Simulation summary

ωB97M-V/SMD//B3LYP-D4 with no outer waters predicts that aqueous [Mn(NH3)3(H2O)3]²⁺ (octahedral, sextet) has a Wiberg bond order from Mn to ammonia of 0.20 and a Wiberg bond order from Mn to water of 0.13.